## In2CTe (R3m), +1.5% biaxial strain in the (0001) plane
DFT (PBEsol) results
average volume per atom: 24.9 A^3/atom

## B2NP (Cmm2), at 1.5 GPa
PBE+D3 results
calculated electronic band gap: 0.29 eV

## Rb2NaV3F12 (R-3m)
PBE+U results
formation energy per atom: -3.22 eV/atom

## AlO3Y (R-3c)
DFT (PBEsol) results
formation energy per atom: -3.38 eV/atom
measured: AlO3Y (perovskite, Pnma): formation enthalpy = -1813.4 kJ/mol (298 K)

## In6AlP7 (R3m)
GFN1-xTB (tight binding) results
average volume per atom: 25.8 A^3/atom

## CdZnS2 (P3m1)
DFT (PBEsol) results
unit-cell parameter a: 3.937 Å
length of lattice vector c: 6.532 Å
mass per unit volume: 4.581 g/cm³
nearest-neighbor distance averaged over all atoms: 2.373 Å
closest interatomic contact involving cadmium: 2.485 Å

## CoAl (Pm-3m), on the lattice of IrAl
DFT (r2SCAN) results
C12: 31.51 GPa
C44: 90.72 GPa
largest local magnetic moment (spin contribution): 0.631 μB
VRH Poisson's ratio: 0.089
polycrystalline longitudinal sound velocity: 4.920 km/s
polycrystalline shear wave velocity: 3.304 km/s

## AlGa2N3 (P6_3mc)
SCAN results
remark: doubtful: it includes the strain energy of another functional's geometry
formation energy per atom: -0.91 eV/atom

## AlCoNbRu (P4mm)
DFT (r2SCAN) results
average volume per atom: 13.8 A^3/atom

## HfNb2Si4W (Pm)
LAK results
N(E) within ~0.2 eV of EF: 0.465 states/eV per atom

## 4H-CSi (P6_3mc), started as P63mc
GFN1-xTB (tight binding) results
total-energy difference E − E_P3m1: -658.2 meV/atom

## γ′-Co3Nb
PET-OMAD-S (machine-learned potential) results
lowest zone-center optical phonon frequency (negative if imaginary): 201.4 cm^-1